Within r2SCAN, Nb2Ta3 (space group C2/m) is found to have a calculated density of 13.41 g/cm³, a mean nearest-neighbour distance of 2.839 Å, a length of lattice vector a of 13.63 Å, a b lattice parameter of 4.664 Å, a lattice parameter c of 2.868 Å and a conventional unit-cell parameter β of 98.28 deg.
Within r2SCAN, W2N (space group Pnnm) (in the Nb2N lattice) is found to have a λep of 1.315 and a mean free path le of conduction electrons at 300 K of 1.756 nm.
Cd4K2Cs2AsP3 (space group Cm) (2 GPa) was studied in HSE06, where its longest Cd bond length in the first coordination shell equals 2.593 Å and its relative volume change equals -6.499 %.
ZnY2Sb4 (space group P-4m2) was studied in PET-OMAD-S (machine-learned potential), where its G_VRH equals 35.07 GPa, its Young's modulus (Voigt–Reuss–Hill average) equals 88.67 GPa, its elastic stiffness c11 equals 119.6 GPa, its elastic stiffness c12 equals 50.75 GPa, its elastic stiffness c13 equals 46.15 GPa and its elastic stiffness c33 equals 66.78 GPa.